Calculated properties

- amorphous Al₂O₃ MIM capacitor with W(110) electrodes, W atom (bonded to 1 O at 2.16 Å, 8 W at 2.62 to 3.22 Å and 1 Al at 3.06 Å; in the electrode's outer plane) in a stack: r2SCAN ΔSCF (remark: atoms' shifts narrowly missed their lab check; one small model of the interface; the stack has a lower, rebuilt form) core-level W 4f7/2 binding energy (from the Fermi level, calibrated to one measured line) 31.16 eV, core-level W 4f binding-energy shift (relative to the mean line inside the electrode) 0.06 eV
- gaseous Ti(O)H, name: hydridooxotitanium: binary-encounter-Bethe (BEB) theory on G0W0 levels//ωB97X-D3(BJ) (remark: not checked against measurements) total electron-impact ionization cross section at 70 eV 6.68 Å², total electron-impact ionization cross section at 100 eV 6.57 Å², total electron-impact ionization cross section at 200 eV 5.39 Å², total electron-impact ionization cross section at 500 eV 3.29 Å², total electron-impact ionization cross section at 1000 eV 2.03 Å²
- HfZrO₄ (HZO) (Pc, #7), carbon–titanium complex (C_O–Ti_Hf), polar orthorhombic phase, Hf and Zr in alternate (001) planes, charge -1, spin 1/2, on the O site with 2 Hf and 1 Zr at a mean 2.11 Å, about C1 symmetry, nucleus: Zr with 6 O at 2.03 to 2.32 Å and 1 C at 2.27 Å, 2.27 Å from the atom with the most spin: r2SCAN on HSE06 geometries (remark: hardly checked against measurements for such a metal; this charge is never the stable one; the isotropic part lacks core polarization; in a test radical the isotropic part was over 25% off the all-electron value) axial ⁹¹Zr hyperfine coupling b (A∥ = a + 2b) -1.85 MHz
- amorphous phase of In-Ga-Zn-O with 1:2:1 cation stoichiometry, O atom (bonded to 2 In, 1 Ga and 1 Zn at 1.85 to 2.33 Å), undefected host, quenched structure no. 8: HSE06 on r2SCAN geometries (remark: such values missed their lab check; a learned potential made the glass; the sign means little, as η is near 1) quadrupole coupling C_Q of ¹⁷O -2.13 MHz